Calculated properties

When an O atom (bonded to 1 In and 2 Ga; 1.72 Å from the defect) at interstitial H (charge -1; as a hydroxyl; nearest metals Ga at 2.5 Å, In at 2.6 Å, Ga at 2.8 Å, In at 2.9 Å and Ga at 2.9 Å) in amorphous In-Ga-O with In:Ga = 1:2 is calculated with r²SCAN (remark: not checked against measurements; a learned potential made the glass; metals trap two of the electrons, and in HSE06 such forms are almost never as stable as charge +1; includes a lasting rearrangement of the glass; without the cell's charged background, about 0.2 eV higher per unit of positive charge; with the core hole its sign may differ), the ΔE_B(O 1s, initial state) with respect to the pristine-film O average is 0.62 eV and the initial-state oxygen 1s core-electron binding energy minus that of the same atom without the defect is 0.69 eV.
When a V_N–2H complex near the interface of Si₃N₄ on the polar Al₀.₂₅Ga₀.₇₅N faces (1.2 Å into the a-Si₃N₄ layer from interface 1 with the (0001) metal face of Al₀.₂₅Ga₀.₇₅N) is calculated with r²SCAN (remark: one site in one model; the same calculation in HSE06 missed its lab check), the +1/-1 CTL relative to the Al₀.₂₅Ga₀.₇₅N VBM is 2.89 eV.